DFT results

MACE-MPA-0+D3(BJ) (machine-learned potential) run on tetragonal CuRbTe(100) surface (#129), 11.8 Å film finished: surface energy = 0.37 J/m2
DFT (PBE) run on orthorhombic ordered W0.5Mo0.5(010) surface (#65), 4.5 Å film finished: surface energy = 2.90 J/m2
PET-MAD-S 1.6 (machine-learned potential) run on monoclinic GeSi2N4(010) surface (#11), 6.0 Å film finished: surface energy = 2.64 J/m2
SCAN run on tetragonal TaGaSr2O6(100) surface (#87), 11.1 Å film (remark: doubtful: it includes the strain energy of another functional's geometry) finished: surface energy = 1.44 J/m2
LAK run on beta-TaNO (P21/c), (001) surface, 10.1 Å film (remark: doubtful: it includes the strain energy of another functional's geometry) finished: surface energy = 1.58 J/m2
DFT (PBE) run on orthorhombic VTiSi4(010) surface (#38), 5.2 Å film finished: surface energy = 1.89 J/m2
DFT (PBEsol) run on orthorhombic Al4CuPt(110) surface (#67), 6.6 Å film finished: surface energy = 1.32 J/m2
rigid-ion Morse (force field) run on rutile GeO2 (P42/mnm), (110) surface, 15.9 Å film finished: surface energy = 1.92 J/m2
DFT (PBEsol) run on rocksalt InN(001) surface (#225), 9.3 Å film finished: surface energy = 0.92 J/m2
DFT (PBE) run on rocksalt CdO(110) surface, 6.8 Å film finished: surface energy = 1.11 J/m2; vs experiment: CdO (Fm-3m): mean surface energy = 0.5 J/m² (rough surface enthalpy from heat of dissolution of powder, heat of solution calorimetry)
PET-OMAD-S (machine-learned potential) run on InGaN2 (Cm), (010) surface, 6.7 Å film finished: surface energy = 1.48 J/m2
PET-OMat-S (machine-learned potential) run on orthorhombic AlGaInAs3(010) surface (#44), 8.2 Å film finished: surface energy = 0.55 J/m2